Simulation summary

compound	method	remark	n-type SBH [eV]	p-type SBH [eV]	experimental value
PdTe<sub>2</sub> (0001) on top of hexagonal MoTe<sub>2</sub> (0001), coincidence cell 2	r2SCAN+rVV10 with HSE06 band edges	this method failed a lab check: a barrier's change between two metals on one substrate	0.659	0.549	-
Co<sub>2</sub>MnGe (110) on top of SrTiO<sub>3</sub> (100), coincidence cell 3	r2SCAN+rVV10 with HSE06 band edges	this method failed a lab check: a barrier's change between two metals on one substrate	0.300	3.04	-
PtSb (10-10) on top of Li<sub>2</sub>Se (111)	r2SCAN+rVV10 with HSE06 band edges	this method failed a lab check: a barrier's change between two metals on one substrate	2.55	1.12	-
TiN (100) on top of Li<sub>3</sub>Sb (110), coincidence cell 2	r2SCAN+rVV10 with HSE06 band edges	this method failed a lab check: a barrier's change between two metals on one substrate	0.645	0.384	-
cubic TaN (100) on top of Er<sub>2</sub>O<sub>2</sub>Se (01-11)	r2SCAN+rVV10 with HSE06 band edges	this method failed a lab check: a barrier's change between two metals on one substrate; 4f levels left out	0.828	2.15	-
Pt (100) on top of CaTiO<sub>3</sub> (010)	r2SCAN+rVV10 with HSE06 band edges	this method failed a lab check: a barrier's change between two metals on one substrate	1.16	2.77	-
In (001) on top of RbBr (100), coincidence cell 2	r2SCAN+rVV10 with HSE06 band edges	this method failed a lab check: a barrier's change between two metals on one substrate	2.18	3.18	-
Al (100) on top of GaSb (100), coincidence cell 2	r2SCAN+rVV10 with HSE06 band edges	this method failed a lab check: a barrier's change between two metals on one substrate	0.589	0.0253	Al on GaSb: Schottky barrier for electrons 0.6 eV (300 K, n-type, highest reported value)